optB88-vdW//r2SCAN+rVV10 predicts that the reaction MoCl5 → MoCl4* + Cl* at a full inhibitor layer of butanethiol (bound by BuSH → C4H9S* + ½ H2; 5.3 per nm²), less one molecule per cell, on W(110), with half a layer of O in threefold hollows (2×1) (1.70 nm² cell) (remark: not checked against measurements; an unconfirmed saddle; the reference layer relaxed to a lower form) has an energy of the transition state with respect to the separated reactants of -0.92 eV and a shift of the transition-state energy by the inhibitor, inhibited less uninhibited surface, each at its best site of 0.96 eV. HSE06-D3(BJ)//r2SCAN+rVV10 gives the reaction HfCl4 → HfCl3* + Cl* at a full inhibitor layer of HCOOH (bound by HCOOH + OH* → CHO2* + H2O; 6.7 per nm²) on non-crystalline HfO2 with 6.7 surface OH groups per square nanometer (surface cell area 1.19 nm²) (remark: not checked against measurements; from a constrained structure, not a true saddle; one patch of a glass that a learned potential made; other bonds change too) an energy of the transition state with respect to the separated reactants of 0.54 eV, a surface reaction barrier starting from the adsorbed state of 1.88 eV and a shift of the transition-state energy by the inhibitor, inhibited less uninhibited surface, each at its best site of 2.91 eV. optB88-vdW//r2SCAN+rVV10 predicts that the reaction Ru(tmm)(CO)3 → C7H5O3Ru* + H* (by C-H scission; Ru(tmm)(CO)3 = tricarbonyl(trimethylenemethane)ruthenium) at a full inhibitor layer of butanoic acid (bound by nPrCOOH → C4H7O2* + ½ H2; 6.3 per nm²), less one molecule per cell, on bare Ru(0001) (1.57 nm² cell) (remark: not checked against measurements; the inhibitors move aside, over an unknown barrier; the top may be a constrained point on the way into the layer) has an energy of the transition state with respect to the separated reactants of 1.49 eV and a shift of the transition-state energy by the inhibitor, inhibited less uninhibited surface, each at its best site of 4.22 eV. optB88-vdW//r2SCAN+rVV10 predicts that the reaction Ru(tmm)(CO)3 → Ru(tmm)(CO)2* + CO* (Ru(tmm)(CO)3 = tricarbonyl(trimethylenemethane)ruthenium) at a full inhibitor layer of 1,3-diisopropylimidazol-2-ylidene (bound by IiPr → C9H15N2* + ½ H2; 1.7 per nm²) on bare TiN(100) surface (surface cell area 1.78 nm²) (remark: not checked against measurements; from a constrained structure, not a true saddle) has an energy of the transition state with respect to the separated reactants of 0.06 eV and a shift of the transition-state energy by the inhibitor, inhibited less uninhibited surface, each at its best site of 0.63 eV. rev-vdW-DF2//r2SCAN+rVV10 predicts that the reaction O-H* + SiH2I2 → O-SiHI2* + H2 at a full inhibitor layer of (dimethylamino)trimethylsilane (bound by SiMe3(NMe2) + H* → SiC3H9* + C2H7N; 2.8 per nm²) on non-crystalline SiO2 with 4.1 surface OH groups per square nanometer (surface cell area 1.45 nm²) (remark: not checked against measurements; one patch of a glass that a learned potential made; the slab has a lower form) has an energy of the transition state with respect to the separated reactants of 1.96 eV, a surface reaction barrier starting from the adsorbed state of 2.35 eV, a shift of the transition-state energy by the inhibitor, inhibited less uninhibited surface, each at its best site of 1.26 eV, an E(adsorbed products) − E(separated reactants) of -0.24 eV and a ΔE_rxn (separated reactants → separated products) of -0.24 eV. r2SCAN+rVV10 gives the reaction HfCl4 → HfCl3* + Cl* at a full inhibitor layer of diethyl disulfide (bound by Et2S2 → 2 C2H5S*; 2.7 per nm²) on bare Cu(111) slab (surface cell area 1.48 nm²) (remark: not checked against measurements; an unconfirmed saddle; the inhibitors move aside, over an unknown barrier) an energy of the transition state with respect to the separated reactants of -0.01 eV, a surface reaction barrier starting from the adsorbed state of 0.78 eV and a shift of the transition-state energy by the inhibitor, inhibited less uninhibited surface, each at its best site of 1.10 eV. HSE06-D3(BJ)//r2SCAN+rVV10 gives the reaction O-[C8H11O2Si]* + MoCl5 → O-MoCl4* + [C8H11O2Si]Cl at a full inhibitor layer of trimethoxy(phenyl)silane (bound by SiPh(OMe)3 + H* → SiC8H11O2* + CH4O; 1.8 per nm²) on non-crystalline Al2O3 with 7.2 surface OH groups per square nanometer (surface cell area 1.11 nm²) (remark: not checked against measurements; an unconfirmed saddle; one patch of a glass that a learned potential made; the slab has a lower form) an energy of the transition state with respect to the separated reactants of -0.12 eV and a surface reaction barrier starting from the adsorbed state of 0.84 eV. optB88-vdW//r2SCAN+rVV10 predicts that the reaction [C4H9O3P]H* + Ru(EtCp)2 → [C4H9O3P]Ru(EtCp)* + EtCpH (Ru(EtCp)2 = bis(ethylcyclopentadienyl)ruthenium) at a full inhibitor layer of butylphosphonic acid (bound by BuPO3H2 + OH* → PC4H10O3* + H2O; 3.4 per nm²) on amorphous MoO3 slab with a surface OH density of 4.1 per nm², modeling the native oxide on molybdenum (surface cell area 1.46 nm²) (remark: not checked against measurements; its electronic state is in doubt; may be too low, as electrons probably enter the slab's coarsely sampled conduction band; one patch of a glass that a learned potential made) has an energy of the transition state with respect to the separated reactants of 1.31 eV, a surface reaction barrier starting from the adsorbed state of 2.37 eV and a ΔE_rxn (separated reactants → separated products) of 1.85 eV. optB88-vdW//r2SCAN+rVV10 predicts that the reaction InCp → In* + C5H5* (InCp = (cyclopentadienyl)indium) at a full inhibitor layer of aniline (bound by aniline → C6H6N* + ½ H2; 2.6 per nm²), less one molecule per cell, on bare Mo(110) slab (surface cell area 1.54 nm²) (remark: not checked against measurements) has an energy of the transition state with respect to the separated reactants of -1.09 eV, a surface reaction barrier starting from the adsorbed state of 0.56 eV, a shift of the transition-state energy by the inhibitor, inhibited less uninhibited surface, each at its best site of 1.14 eV and an E(adsorbed products) − E(separated reactants) of -1.52 eV.